Calculated properties

PBEsol predicts that monoclinic CuGa₃Ti₃ (space group C2/m) has a mean atomic volume of 15.0 A^3/atom.